First-principles data

With r²SCAN, we obtain for Pd substituting for Ni (4-fold site) in Ca2Ni3GaSi4 (C222) (1 in 9) a lattice constant a of 5.636 Å, a lattice constant b of 5.628 Å, a lattice constant c of 9.894 Å, a mean distance from the doped site to its 4 nearest neighbours of 2.562 Å and a change in volume per atom of 1.165 %.